compound  symmetry  functional  result
tetragonal MnFePt6  P4/mmm, No. 123  DFT-PBE  crystal density 17.68 g/cm³; mean nearest-neighbour (NN) spacing 2.758 Å; unit-cell parameter a 3.917 Å; c 7.842 Å; average distance from the Pt site to its 12 nearest neighbors 2.771 Å
Cd3HgZn2Se6  Cm  DFT-PBE  mean atomic volume 27.8 Å^3/atom